Simulation summary

Si(100)-2×1 surface saturated with H–Si–Si–OH dimers, all oriented the same way within a row, C atom (in C5H8O2; bonded to 2 C and O) of reacted acetylacetone (enol) (inserted into a surface Si-Si bond), coverage 0.85 per nm² / r²SCAN+rVV10 (remark: other products may be lower) / lower end of the C–C bond-length range 1.34 Å / longest C-C bond distance 1.49 Å / C-O bond distance 1.37 Å / height relative to the topmost heavy atom of the surface before adsorption 1.6 Å
Ru(0001) (clean surface), reaction Ru(dmpd)2 → C14H21Ru* + H* (by C-H scission; Ru(dmpd)2 = bis(2,4-dimethylpentadienyl)ruthenium) at a full inhibitor layer of bis(dimethylamino)dimethylsilane (bound by SiMe2(NMe2)2 → SiC6H17N2* + ½ H2; 1.9 per nm²), less one molecule per cell,, 1.57 nm² cell / r²SCAN+rVV10 (remark: not checked against measurements; a higher saddle may lie on the way; a spectator ligand has slipped on or left its metal; an unconfirmed saddle; the inhibitors move aside, over an unknown barrier) / E_TS relative to the separated reactants -0.93 eV / ΔE_TS = E_TS(with inhibitor) − E_TS(without inhibitor), best site on each surface 2.72 eV
atomic P adsorbed on Si-terminated tetragonal MoSi2(112) / RPBE//rev-vdW-DF2 (remark: the same calculation in rev-vdW-DF2 missed its lab check; the surface itself rearranges) / formation energy with PH3(g) and H2(g) as reference states -0.80 eV
β-trisilicon tetranitride, P_Si–V_N center, charge +1, spin 1/2, on the N site with 3 Si at a mean 1.74 Å, about C1 symmetry, nucleus: N with 1 P at 1.68 Å and 2 Si at 1.76 to 1.77 Å, 1.68 Å from the atom with the most spin / HSE06 (remark: this charge is never the stable one) / smallest-magnitude principal value of the ¹⁴N hyperfine tensor 7.27 MHz / principal component of A(¹⁴N) with the second-largest magnitude 7.39 MHz / principal ¹⁴N hyperfine coupling constant of largest magnitude 19.6 MHz / core-polarization contribution to the ¹⁴N isotropic hyperfine coupling constant -3.79 MHz
V2B3 [No. 63], r2SCAN structure, axes c < a < b / HSE06 / ⟨v_F⟩ 5.26 ×10⁵ m/s
single Cu adatom on Mo(110) with Ru in a quarter of its top layer / RPBE (remark: not checked against measurements; the added element's arrangement is assumed) / lowest hopping diffusion barrier 0.290 eV
4H-SiC [P6_3mc, No. 186], Er substitutional on C, 4H, C(k) site, q = +2, 1 unpaired e⁻, off-center Er / r²SCAN / distance r(Er–Si) to the 3rd–4th nearest Si (counting atoms neighbouring Er or its initial position) 2.66 Å / Er–Si stretching force constant for the 3rd to 4th nearest Si among the neighbors of Er and of its initial site 8.0 eV/Å²
InGaZnO4 [P2/m], interstitial Zn, with its cations ordered, in its lowest form at each charge / DD-r²SCAN (remark: the same atoms are lower as another defect; not checked against measurements) / lowest principal value of the defect elastic dipole, q = +2, Fermi energy at the valence-band maximum (expansion positive) 8.3 eV / second-largest principal value of the elastic dipole tensor P_ij at q = +2 with the Fermi level at the valence band edge (positive sign for expansion) 15.7 eV / largest principal elastic dipole component, q = +2, Fermi level referenced to and set at the VBM (positive sign for lattice dilation) 34.2 eV
sinoite (disilicon dinitride oxide), Ta_Si defect / r²SCAN with HSE06 band edges (remark: such peaks were too low in GaN; this method missed its lab check on levels) / photoluminescence peak energy for radiative recombination of a valence-band hole with the defect in charge state 0 2.83 eV
Rh [Fm-3m], interstitial I, another low site, I takes a site of Rh and pushes that atom out, I next to 9 Rh, host Rh displaced off the lattice sites, 0.56 Å from the nearest ideal Rh site / r²SCAN+rVV10 on rescaled r²SCAN geometries (remark: not checked against measurements; the small cell strains the interstitial, raising its energy) / ZPE-uncorrected site energy measured from the r2SCAN-preferred iodine site (6-fold coordinated by rhodium) 0.04 eV
a-SiO2 (4.1 OH/nm²), gain peak (mostly the antisymmetric deformation of CH3 bonded to Si) in the infrared difference spectrum (after less before, reacting groups only, field normal to the surface, 20 cm-1 line width) of the step O-H* + SiMe3(NMe2) → O-SiMe2(NMe2)* + CH4, 1.5 nm² cell / r²SCAN+rVV10 (remark: such values missed their lab check in r2SCAN+rVV10; one small patch, and a learned potential made the glass; noisy force constants; the product may have lower forms) / harmonic vibrational wavenumber ν̃ 1450 cm^-1
initially clean w-ZnO(10-10) after exchanging 6.0 O per nm² for 2 Cl each, reaction O(surface) + Cl2(g) → 2 Cl(surface) + 1/2 O2(g), 1.34 nm² cell / r²SCAN+rVV10 (remark: not checked against measurements) / average reaction energy from zero to this coverage -1.78 eV
polar orthorhombic (Pca21) HfO2 with Sr on 6.25% of the cation sites and compensating vacancies on 3.12% of the O sites, with the dopants filling adjacent cation planes in turn, normal to the polar phase's c axis, stress-free, Hf30Sr2O62 cell / r²SCAN / tr(ε^S)/3 (static, relative) 22.9 / ε_a at fixed strain (static, long axis) 20.5 / static dielectric constant along b at fixed strain 23.4 / static dielectric constant parallel to the polarization axis c at constant strain 24.7
Ir (iridium) [No. 225], isolated 1.16 nm thick (100) slab, 6 atomic layers, with 6.7 N atoms/nm² adsorbed in an ordered layer on the top face, 300 K, current along [011] / PBEsol on rescaled r²SCAN geometries (remark: not checked against measurements) / Sharvin conductance per unit width 19.4 G₀/nm / Sharvin conductance per unit cross section G_Sh/A 1.31 ×10¹⁵ S/m² / per-area ballistic conductance ratio (G/A)/(G/A)_bulk 0.640 / conductivity normalised by its bulk value at the same constant τ 0.421 / ballistic conductance ratio G/G_clean (same crystallographic direction) 0.753
Pca2_1 Hf0.5Zr0.5O2 (010) slab in vacuum (6 cation layers), polar axis c, Hf and Zr in alternate planes, with 2 × (O replaced by NH) on each face per 27 Å² cell / r²SCAN+rVV10 (remark: not checked against measurements) / mean bond length of N bound to 4 cations (inside the film) 2.11 Å / mean Bader charge of N bound to 4 cations (inside the film) -1.63 e
NaAlGe [No. 129], r2SCAN structure / PBEsol / (ρ₀λ)_a, constant mean free path 42.3 ×10⁻¹⁶ Ω m² / resistivity–mean free path product for transport along c, constant-λ approximation 646 ×10⁻¹⁶ Ω m² / ρλ product (constant mean free path, from the direction-averaged conductivity) 61.4 ×10⁻¹⁶ Ω m²
the reaction CH3CH2CH2CH3* → CH3CH2CH2CH2* + H* on Si-terminated NbSi2(10-12) / harmonic transition-state theory on RPBE//rev-vdW-DF2 (remark: the surface itself rearranges) / log10 of the backward rate constant in site⁻¹ s⁻¹ at 300 °C and unit coverages 0.1 / common logarithm of the reaction probability per molecule striking the surface from the gas at 300 °C -17.4
gaseous Mo(NH2)2, name: diamidomolybdenum / PBE0-D3(BJ)//ωB97X-D3(BJ) (remark: not checked against measurements) / VIE 7.22 eV / AIE 6.82 eV / electron affinity at the fixed neutral geometry 0.24 eV / EA (adiabatic) 0.30 eV / vertical photodetachment energy of the anion 0.28 eV
pair of neutral H and Au atoms in vacuum, lowest electronic state found, relative to the separate atoms / scalar-relativistic LDA (remark: not checked against measurements) / energy relative to the separated atoms at R = 0.7 Å 38.46 eV / energy relative to the separated atoms at R = 0.8 Å 20.41 eV / energy relative to the separated atoms at R = 0.9 Å 9.974 eV / energy relative to the separated atoms at R = 1 Å 3.813 eV / energy relative to the separated atoms at R = 1.1 Å 0.173 eV / energy relative to the separated atoms at R = 1.2 Å -1.932 eV
amorphous oxide with a metal composition of In:Ga:Zn = 1:2:1, Zn atom (bonded to 4 O; to 5 O without the defect; 3.51 Å from the defect) at an O vacancy (charge 0; the missing O was bonded to 1 In, 2 Ga and 1 Zn; nearest metals Ga at 1.6 Å, In at 1.6 Å, Zn at 1.9 Å, Ga at 3.2 Å and Ga at 3.2 Å) / r²SCAN (remark: such values missed their lab check; a learned potential made the glass; includes a lasting rearrangement of the glass; the sign means little, as η is near 1) / ⁶⁷Zn quadrupolar coupling constant C_Q 25.6 MHz / asymmetry parameter η of the electric field gradient tensor 0.94
zinc-blende Si0.5Ge0.5, Pt_Si defect, an ordered alloy, in its lowest form at each charge / HSE06 (remark: the spin is unsure; not checked against measurements) / shift of the defect formation energy on -1.5% hydrostatic volume change, q = -1, Fermi level pinned at the valence band maximum 9 meV / shift of the defect formation energy on +1.5% hydrostatic volume change, q = -1, Fermi level pinned at the valence band maximum -10 meV / strain-induced change in formation energy of the defect in charge state -1 with the Fermi level at the valence band maximum, most favourable orientation, (001) biaxial strain of -2% -306 meV / strain-induced change in formation energy of the defect in charge state -1 with the Fermi level at the valence band maximum, most favourable orientation, (001) biaxial strain of +2% -426 meV / E_form(ε = -1%) − E_form(ε = 0), uniaxial σ ∥ [110], q = -1, E_F = E_V, lowest-energy orientation -121 meV / E_form(ε = +1%) − E_form(ε = 0), uniaxial σ ∥ [110], q = -1, E_F = E_V, lowest-energy orientation -149 meV
aqueous half-reaction [RuO4(OH)]⁻ + H⁺ + e⁻ ⇌ [RuO4]⁻ + H2O / r²SCAN-D4/SMD//B3LYP-D4 with 12 explicit outer waters (remark: the method's mean absolute error on like measurements is 0.30 V; a relaxation didn't converge) / standard half-cell reduction potential versus SHE 1.65 V
HfO2:Ti (Pca2₁, Ti on 25% of cation sites), stress-free, one quasi-random Hf24Ti8O64 cell, uniform polarization reversal with oxygen crossing the cation planes, through Pbcm / HSE06 on r²SCAN+rVV10 geometries / calculated band gap E_g (at the transition state) 4.3 eV
gas-phase reaction MoCl(OH)4 → Mo(OH)4 + Cl / r²SCAN-D4//PBE0-D3(BJ) / ΔH_diss(298 K) of the bond 347.8 kJ/mol
amorphous HfO2 surface with an OH density of 6.7 nm⁻², HfCl4 adsorbed on a full inhibitor layer of CF3COOH (bound by CF3COOH + OH* → C2O2F3* + H2O; 4.2 per nm²), less one molecule per cell,, 1.19 nm² cell, gas at 10 Pa / transition-state theory on r²SCAN+rVV10 (remark: not checked against measurements; one patch of a glass that a learned potential made; with estimated vibrations) / log10 θ_eq of the intact molecule at 250 °C, neglecting reactions -6.4
[Ge(HO2)2(OH)3]− in water, trigonal bipyramidal, singlet, ligand bound by 2 O, protonated at O ×2; ligand, in any protonation state: peroxide / B3LYP-D4/C-PCM with no outer waters / distance from Ge to the nearest O donor atom of the ligand 1.912 Å / longest bond length from Ge to the ligand's O 1.927 Å / minimum Ge–OH bond distance 1.813 Å / maximum Ge–OH bond distance 1.820 Å
NiSi2 (nickel disilicide), (132)-oriented surface, fluorite structure, unreconstructed, terrace ending in a whole Si-Ni-Si layer, vicinal to (111), second lowest-energy edge termination in PBEsol at midway chemical potentials, whose least coordinated atom is Si with 5 neighbours, with 1 more Si atom per period than the crystal and its terraces would have / r²SCAN+rVV10 on rescaled PBEsol geometries (remark: not checked against measurements) / specific surface energy (chemical potentials midway between the pure elements' limits) 1.6 J/m^2
initially pristine α-Al2O3(0001) with HF adsorbed at 0.7 nm⁻², 1.37 nm² cell / HSE06//r²SCAN+rVV10 / shift of the vacuum level from the unmodified surface, relative to the potential deep in the slab 0.61 eV
Rh2Si [No. 62] / TASK (remark: not checked against measurements) / spin-summed Fermi surface area 22.2 Å⁻² / ⟨v_F⟩ 2.92 ×10⁵ m/s / g(E_F), electronic density of states per atom at the Fermi level 0.778 states/(eV atom)
the gas-phase reaction Ti(SiH3)Cl3 → TiCl3 + SiH3 / CCSD(T)//PBE0-D3(BJ) (remark: not checked against measurements) / ΔH_diss(298 K) of the bond 173.6 kJ/mol
BH2Cl(ads) → BHCl(ads) + H(ads) on the W(110) surface / rev-vdW-DF2 (remark: not checked against measurements) / surface reaction energy ΔE, each adsorbate in its own cell -0.04 eV
gaseous Ga(OEt), name: ethoxogallium / binary-encounter-Bethe (BEB) theory on Hartree-Fock orbitals with an ωB97M-V threshold (remark: not checked against measurements) / total electron impact ionisation cross-section at 10 eV 0.139 Å² / total electron impact ionisation cross-section at 12 eV 0.563 Å² / total electron impact ionisation cross-section at 15 eV 1.55 Å² / total electron impact ionisation cross-section at 20 eV 3.60 Å² / total electron impact ionisation cross-section at 30 eV 6.60 Å² / total electron impact ionisation cross-section at 50 eV 9.24 Å²